First-principles data

## LaAg4Zn (F-43m), nickel replacing silver (NiAg), 1 out of 16
BEEF-vdW results
remark: doubtful: it includes the strain energy of another functional's geometry
substitutional energy: 0.19 eV

## In3Al2P3Sb2 (Cm), silicon replacing phosphorus (SiP) (site 3 of 3), 1 out of 9
DFT (PBEsol) results
substitutional energy: 1.51 eV

## Al6NAsSb4 (C2), bismuth replacing antimony (BiSb) (site 1 of 4), 1 out of 16
PET-MAD-S 1.6 (machine-learned potential) results
substitutional energy: 0.66 eV

## Sn4Ge3Si9 (Pm), aluminum replacing tin (AlSn) (next to 2 Si and 2 Sn), 1 out of 8
vdW-DF2 results
remark: doubtful: it includes the strain energy of another functional's geometry
substitutional energy: -0.67 eV

## 2H-tin disulfide, silver replacing tin (AgSn), 1 out of 9
hybrid DFT (HSE06) results
remark: doubtful: it includes the strain energy of another functional's geometry
substitutional energy: 3.60 eV

## Mg2Pt9Ag (P4/mmm), Au substituting for Mg, 1 in 8
SevenNet-l3i5 (machine-learned potential) results
substitutional energy: 2.66 eV

## SrAg2SnS3Se (P1), vanadium replacing tin, 1 out of 4
DFT (PBEsol) results
substitutional energy: -0.59 eV

## A15 Cr3Rh, nickel replacing chromium (NiCr), 1 out of 24
DFT (r2SCAN) results
remark: doubtful: it includes the strain energy of another functional's geometry
substitutional energy: -0.34 eV

## LiZrPdAl (F-43m), Ta substituting for Zr, 1 in 8
DFT (r2SCAN) results
substitutional energy: 1.82 eV

## CsKMgPb (Ama2), barium replacing potassium (BaK), 1 out of 8
r²SCAN+SOC results
remark: doubtful: it includes the strain energy of another functional's geometry
substitutional energy: -0.26 eV

## TaRuCoAl (F-43m), zinc replacing aluminum (ZnAl), 1 out of 8
r²SCAN+rVV10 results
substitutional energy: 1.08 eV

## Zr3Ti5N8 (F222), phosphorus replacing nitrogen (PN) (site 2 of 5), 1 out of 16
hybrid DFT (HSE06) results
substitutional energy: 3.62 eV

## calcium oxide, antimony replacing calcium (SbCa), 1 out of 16
hybrid DFT (HSE06) results
remark: doubtful: it includes the strain energy of another functional's geometry
substitutional energy: 7.64 eV

## Pt2In3 (P-3m1), gold replacing indium (AuIn) (11-fold site), 1 out of 18
OFR2 results
remark: doubtful: it includes the strain energy of another functional's geometry
substitutional energy: 0.68 eV

## Cu3SbS4 (Pmn21), lithium replacing copper (LiCu) (site 1 of 2), 1 out of 12
DFT (PBEsol) results
substitutional energy: -1.55 eV

## Cu2SO5 (C2/m), F substituting for O (site 3 of 4), 1 in 20
DFT (PBEsol) results
remark: doubtful
substitutional energy: -0.37 eV

## In3Ga5P8 (Amm2), silicon replacing phosphorus (SiP) (site 1 of 5), 1 out of 16
DFT (r2SCAN) results
remark: doubtful
substitutional energy: 1.85 eV

## PtAg2Cu3 (Pmmm), zinc replacing silver (ZnAg), 1 out of 12
DFT (r2SCAN) results
substitutional energy: -0.97 eV

## GaAl5As5Sb (Pm), selenium replacing arsenic (SeAs) (site 5 of 5), 1 out of 20
DFT (PBEsol) results
substitutional energy: 0.36 eV

## kesterite copper zinc germanium sulfide (I-4), sodium replacing germanium (NaGe), 1 out of 4
DFT (r2SCAN) results
substitutional energy: 1.01 eV

## Nb3S4 (P63/m), vanadium replacing niobium, 1 out of 12
DFT (r2SCAN) results
substitutional energy: 0.47 eV

## MnNiCu2 (I4/mmm), vanadium replacing manganese, 1 out of 9
DFT (r2SCAN) results
substitutional energy: 0.63 eV

## Pb2ZrNbO6 (R3m), copper replacing lead (CuPb) (site 1 of 2), 1 out of 8
DFT (PBEsol) results
substitutional energy: 1.08 eV

## Cu2ZnSnSe4 (I-42m), Re substituting for Sn, 1 in 5
MACE-MPA-0 (machine-learned potential) results
substitutional energy: 2.63 eV

## Ag4HgGe2S7 (Cc), manganese replacing silver (MnAg) (site 2 of 4), 1 out of 8
OFR2 results
remark: doubtful: it includes the strain energy of another functional's geometry
substitutional energy: -0.35 eV

## Mn2FeCoN4 (I-4), copper replacing cobalt (CuCo), 1 out of 4
DFT (r2SCAN) results
substitutional energy: 0.75 eV

## Ca2AgO6At (R3), chlorine replacing astatine (ClAt), 1 out of 4
PET-MAD-S 1.6 (machine-learned potential) results
substitutional energy: 4.56 eV

## FeCu4S4 (I-42m), manganese replacing iron (MnFe), 1 out of 4
hybrid DFT (HSE06) results
remark: doubtful: it includes the strain energy of another functional's geometry
substitutional energy: -0.03 eV

## Ta4W5Mo (P4/mmm), zirconium replacing tantalum (ZrTa) (site 1 of 2), 1 out of 16
DFT (PBEsol) results
substitutional energy: 0.82 eV

## gallium antimonide, sodium replacing gallium (NaGa), 1 out of 16
PET-OMat-S (machine-learned potential) results
substitutional energy: 1.27 eV

## CaY2Al9 (R-3m), strontium replacing yttrium (SrY), 1 out of 8
PET-OMat-S (machine-learned potential) results
substitutional energy: 0.90 eV

## α-triphosphorus pentanitride (C2/c), arsenic replacing nitrogen (AsN) (site 2 of 3), 1 out of 20
hybrid DFT (HSE06) results
remark: doubtful
substitutional energy: 3.57 eV